First-principles data

CdZnO2 [Pmn21] was studied in r2SCAN + spin-orbit coupling (remark: The undoped crystal's own electrons and holes change the coefficient by 10 μV/K or more up to 10¹⁹ per cm³ at 600 K and up to 10²⁰ at 900 K, and the second set's often at heavier doping and lower temperature too. Those values, of which some even have their sign reversed, hang on the gap, and on giving electrons and holes the same relaxation time. r2SCAN usually makes a gap too narrow. HSE06 gives these bands a gap of 1.47 eV), where its undoped conductivity σ along lattice vector c divided by scattering time τ at 300 K equals 0.0019 ×10¹⁸ per Ω m s, its undoped conductivity σ along lattice vector c divided by scattering time τ at 600 K equals 0.19 ×10¹⁸ per Ω m s and its undoped conductivity σ along lattice vector c divided by scattering time τ at 900 K equals 1.0 ×10¹⁸ per Ω m s.
Within r2SCAN, LaBiO$_2$S [P3m1, trigonal] is found to have an ordinary refractive index of 2.565 and a refractive index n$_c$ (E ∥ c) of 2.571.